Computed values

BaPuO4(OH)·H2O [No. 2] / r2SCAN+U / sizes of spin moments (with spin-orbit coupling, Pu): 0.93 μB